crystal	symmetry	method	nearest neighbours (S–O) [Å]	nearest neighbours (Te–O) [Å]	nearest neighbours (Cu–O) [Å]	nearest neighbours (Tb–O) [Å]
Tb<sub>2</sub>Cu(SO<sub>4</sub>)<sub>2</sub>(TeO<sub>3</sub>)<sub>2</sub>	No. 2	r2SCAN meta-GGA	1.46	1.89	1.94	2.29